Task: estimate the rev-vdW-DF2 result for MeCp-precovered Rh(111) (1.9 ligands/nm²) with adsorbed N₂O (supercell area of 1.57 nm²).
Answer: Bader net charge Q_ads -0.78 e, work function shift upon adsorption 0.30 eV and highest adsorbate normal-mode frequency (harmonic approximation) 1502 cm⁻¹

Q: What does rev-vdW-DF2 give for NH2 adsorbed on Al/Co-terminated CoAl(110) precovered with 6.6 Al(CH3) per nm² (0.91 nm² cell) (remark: the layer rearranges into a higher form than its reference, and a lower one may exist)?
A: The Bader net charge Q_ads is -0.67 e, the work function shift upon adsorption is -0.16 eV and the highest adsorbate normal-mode frequency (harmonic approximation) is 3431 cm⁻¹.

Q: What does r2SCAN+rVV10 give for O3 adsorbed on bare tetragonal SrTiO3(001), SrO-ended (coverage 0.83 per nm², intact) (remark: the real surface's reconstruction is left out; at best metastable, as a reacted form is lower in r2SCAN+rVV10)?
A: The sum of the net atomic Bader charges over the adsorbate is -0.83 e, the vacuum-level change caused by the adsorbate is 0.78 eV and the size of the Hirshfeld-partitioned spin moment on the adsorbed species is 0.86 μB.

Task: estimate the rev-vdW-DF2 result for Ru(CH3C(O)CHC(CH2)O)(acac)2 adsorbed on Al/Ru-terminated RuAl(110) (acac: acetylacetonate).
Answer: Bader net charge Q_ads -2.23 e, adsorbate-induced work function change, one adsorbate per 1.77 nm² -1.29 eV and highest adsorbate normal-mode frequency (harmonic approximation) 3104 cm⁻¹

Q: What does rev-vdW-DF2 give for adsorbed SiHCl₃ on the mixed Ru/Si-terminated (110) surface of CsCl-type RuSi with a precoverage of 12.3 O atoms per nm² (supercell area of 0.97 nm²) (remark: the surface itself rearranges; the layer rearranges into a lower form than its reference; the layer has a lower arrangement that the search missed; the search may have missed a lower arrangement of the layer; may include a further rebuilding of the surface)?
A: The Bader net charge Q_ads is 0.01 e, the work function shift upon adsorption is 0.13 eV and the highest adsorbate normal-mode frequency (harmonic approximation) is 2244 cm⁻¹.

Q: What does rev-vdW-DF2 give for adsorbed cyclo-CCHCH₂CHCCHCH₂CH on the (111) surface of platinum?
A: The Bader net charge Q_ads is -0.01 e, the adsorbate-induced work function change, one adsorbate per 1.29 nm² is -1.19 eV and the highest adsorbate normal-mode frequency (harmonic approximation) is 2984 cm⁻¹.

Task: estimate the rev-vdW-DF2 result for CH3O adsorbed on Hf/N-terminated HfN(100).
Answer: Bader net charge Q_ads -0.68 e, adsorbate-induced work function change, one adsorbate per 1.03 nm² 0.09 eV and highest adsorbate normal-mode frequency (harmonic approximation) 2927 cm⁻¹

Task: estimate the r2SCAN+rVV10 result for acetic acid adsorbed on α-cristobalite SiO2(101) with 4.9 OCH3 per nm² (coverage 0.61 per nm², intact) (remark: distant slab atoms move, so it may depend on the cell's size).
Answer: sum of the net atomic Bader charges over the adsorbate -0.03 e and vacuum-level change caused by the adsorbate 0.01 eV

Task: estimate the rev-vdW-DF2 result for Si2H6 adsorbed on Co/Si-terminated CoSi(100) precovered with 3.2 Me-amd per nm² (1.56 nm² cell, Me-amd: N,N'-dimethylacetamidinate) (remark: it may split as it lands; the layer has a lower arrangement that the search missed).
Answer: Bader net charge Q_ads -0.23 e, work function shift upon adsorption 0.22 eV and highest adsorbate normal-mode frequency (harmonic approximation) 2198 cm⁻¹

Q: What does rev-vdW-DF2 give for nickel–CH₃C(O)CHC(CH₂)O fragment on the Al-terminated NiAl(100) surface?
A: The Bader net charge Q_ads is -4.62 e, the adsorbate-induced work function change, one adsorbate per 1.0 nm² is -0.33 eV and the highest adsorbate normal-mode frequency (harmonic approximation) is 3022 cm⁻¹.

Q: What does r2SCAN+rVV10 give for EtOH adsorbed on Ge(111), with one Cl on each top Ge atom (adsorbed as the whole molecule, 0.80 per square nanometre)?
A: The sum of the net atomic Bader charges over the adsorbate is 0.00 e and the vacuum-level change caused by the adsorbate is 0.22 eV.

Q: What does r2SCAN+rVV10 give for EtSH adsorbed on bare rutile GeO2(110) (adsorbed as the whole molecule, 0.93 per square nanometre)?
A: The sum of the net atomic Bader charges over the adsorbate is 0.27 e and the vacuum-level change caused by the adsorbate is -1.26 eV.